crystal	space group	case	functional	result
SnPtS2Se2	P3m1, trigonal	[11-20]–[0001] shear strain: +3.38%	SevenNet-l3i5+D3(BJ) (machine-learned potential)	energy relative to the unstrained cell 1.612 meV/atom; shear stress 0.730 GPa
PtNiSi2	P4mm, tetragonal	+1% strain applied along the [100] axis	GGA-PBEsol	calculated band gap 0.0 eV
Ga2AlN3	P6_3mc, hexagonal	-	GGA-PBE	energy relative to the P3m1 order with 17% unlike pairs 0.866 meV/atom
Co3Ni4Si4	P3m1	-	MACE-MPA-0 (machine-learned potential)	lowest optical phonon at the zone centre (negative if imaginary) 72.97 cm⁻¹